First-principles data

compound, space group, system, method, remark, result
ferroelectric LiNbO3, R3c, "substitutional K impurity at the Li site, Δμ_i = 0 for all elements, relative to the elemental phases", r²SCAN with HSE06 band edges, not converged with the cell's size; not checked against measurements, defect formation energy at mid-gap 2.00 eV; q minimizing the formation energy E_f(q) at E_F = E_g/2 above the VBM 0.00 e
gaseous In(acac)3, -, name: tris(acetylacetonato)indium, binary-encounter-Bethe (BEB) theory on G0W0 levels//ωB97X-D3(BJ), this method missed its lab check, σ_max (total electron-impact ionization) 52.8 Å²